DFT results

r2SCAN run on Zn2SrBa2 in Cmmm, #65 finished: ρλ product along the least favorable axis = 64.4 ×10⁻¹⁶ Ω m²
r²SCAN+rVV10 shifted to the HSE06 gap run on PuMgCsTe3 in Cmcm, #63 finished: refractive index for 589 nm light polarised parallel to the a-axis = 3.01, refractive index nb at 589 nm = 2.40, real part of the refractive index for E ∥ c at 589 nm = 2.61
r²SCAN+SOC run on gamma-Y2Si2O7, n-type carriers finished: thermopower at 300 K for a doping level of 1e+21 cm⁻³ = -30 μV K⁻¹
r2SCAN run on In3Au2PdY3 in P-62m, #189 finished: Vzz(Au) = 24.2 ×10²¹ V/m², Au quadrupolar asymmetry parameter ηQ = 0.00, size of the Au NMR quadrupolar coupling CQ = 319 MHz, highest Au NQR frequency = 160 MHz
r²SCAN+SOC run on Ni14Y3Ca in R3m, #160 finished: magnetic anisotropy constant K = 0.020 MJ/m³, anisotropy energy E_ani = 0.0024 meV per magnetic atom
r²SCAN+rVV10 run on InHgLiBr4 in C2/m, #12 finished: size of the Hg NMR quadrupolar coupling CQ = 11.8 MHz, highest Hg NQR frequency = 6.25 MHz
r²SCAN+SOC run on Au5Fe in P-62m, #189 finished: orbital contribution to the Fe magnetic moment with spins oriented along the c axis = 0.069 Bohr magnetons, Fe orbital moment for magnetization along the a axis = 0.004 Bohr magnetons
r²SCAN+SOC run on Ir3Fe in Pmmm, #47 finished: Fe orbital moment for magnetization along the a axis = 0.080 Bohr magnetons
r²SCAN with hybrid band edges run on Ga0.5Ge0.5O1.5N0.17 on top of 4H-SiC (remark: a learned potential made the glass; this method failed a lab check: barrier for electrons) finished: electron barrier from 4H-SiC into Ga0.5Ge0.5O1.5N0.17 = -0.643 eV
r²SCAN shifted to the HSE06 gap run on La2PdO4 in Cmce finished: direct optical absorption coefficient α at λ = 589 nm = 48 per μm
r²SCAN+SOC run on RhMnScSi2 in I-4m2, #119 finished: orbital magnetic moment of manganese with spins along [1 0 −0.77] = 0.021 Bohr magnetons, m_orb(Mn) for M ∥ b = 0.023 Bohr magnetons
r²SCAN+rVV10 run on AuIr2Y6Te3 in C2/m, #12 finished: Vzz(Ir) = 7.38 ×10²¹ V/m², Ir quadrupolar asymmetry parameter ηQ = 0.11, size of the Ir NMR quadrupolar coupling CQ = 146 MHz, highest Ir NQR frequency = 72.9 MHz, Vzz(Au) = 22.3 ×10²¹ V/m², Au quadrupolar asymmetry parameter ηQ = 0.08
HSE06 run on SnAg2GeS4 in Pmn21, #31, Sb replacing Ge finished: (+1/-1) CTL above the VBM = 1.17 eV, (+1/-1) CTL below the CBM = 1.02 eV
r²SCAN+U run on Co(BF4)F in C2/c finished: 1D u_rms(Co) at 298 K = 0.117 Å, 1D u_rms(B) at 298 K = 0.122 Å, 1D u_rms(F) at 298 K = 0.159 Å
r²SCAN+SOC run on NbMnSe4 in C2/m, #12 finished: magnetic anisotropy constant K = 0.020 MJ/m³, anisotropy energy E_ani = 0.0085 meV per magnetic atom
HSE06 with a spin-orbit shift run on BiOBr/BiTeCl van der Waals heterostructure finished: calculated band gap Eg of BiTeCl = 1.337 eV, calculated band gap Eg of BiOBr = 3.008 eV
HSE06+SOC run on ZnTiO3 in R-3c, holes finished: thermopower at 900 K for a doping level of 1e+18 cm⁻³ = 844 μV K⁻¹, thermopower at 900 K for a doping level of 1e+19 cm⁻³ = 645 μV K⁻¹, thermopower at 900 K for a doping level of 1e+20 cm⁻³ = 448 μV K⁻¹, thermopower at 900 K for a doping level of 1e+21 cm⁻³ = 258 μV K⁻¹
HSE06 run on Co2Cs2Cl7 in C2/m, #12 finished: calculated VBM–CBM gap = 1.00 eV
r²SCAN+rVV10 and r²SCAN run on InAgTeSe in Cc, #9 finished: effective mass of the hole polaron = 0.27 mₑ
r²SCAN with HSE06 band edges run on type-II clathrate Ge, As on a lattice site, Wyck. 8a, frac. coords. 0.12 0.12 0.12, most defect-favoring growth limit (remark: further charges may be stable) finished: formation energy ΔEf with the Fermi level at the center of the bandgap = -0.18 eV
r²SCAN with HSE06 band edges run on TaAlCaO5 in C2/c, #15, W replacing Ta, optimal growth conditions for forming the defect (remark: further charges may be stable) finished: defect formation energy of the +1 charge state for EF at the valence band edge = -3.09 eV, defect formation energy of the 0 charge state for EF at the valence band edge = 0.95 eV, defect formation energy of the -1 charge state for EF at the valence band edge = 5.61 eV, defect formation energy of the -2 charge state for EF at the valence band edge = 10.91 eV, defect formation energy of the -3 charge state for EF at the valence band edge = 17.24 eV
r2SCAN run on PtNi8B2 in C2/m, #12 finished: Vzz(Pt) = -3.22 ×10²¹ V/m², Pt quadrupolar asymmetry parameter ηQ = 0.88
r2SCAN run on W5Sb4 in I4/m, #87 finished: shear modulus G = 49.6 GPa, Young's modulus E = 126 GPa, transverse contraction ratio = 0.27, bulk modulus = 86.6 GPa, universal elastic anisotropy index = 3.6
r²SCAN+rVV10 with HSE06 band edges run on InSe(0001) [P-6m2] on cubic C(110) finished: hole barrier from InSe into C = 1.00 eV, electron barrier from C into InSe = -3.20 eV